Formula  Case  Theory  Remark  Result
Bi replacing Ge or Si at the interface of SiO$_{2}$ grown on Si$_{0.75}$Ge$_{0.25}$(001)  sheet concentration of 1.66×10¹⁴ atoms/cm²  HSE06  includes band bending; an idealized interface; this method failed its lab check  dopant-induced potential step at the SiO$_{2}$/Si$_{0.75}$Ge$_{0.25}$ interface (positive when SiO$_{2}$ bands rise relative to Si$_{0.75}$Ge$_{0.25}$) -0.31 eV
P substituting for Si at the Si(111)/SiO$_{2}$ interface (graded model)  sheet concentration of 1.95×10¹⁴ atoms/cm²  HSE06  a nearly equal site gives another shift; includes band bending; an idealized interface; this method failed its lab check  dopant-induced potential step at the SiO$_{2}$/Si interface (positive when SiO$_{2}$ bands rise relative to Si) -0.70 eV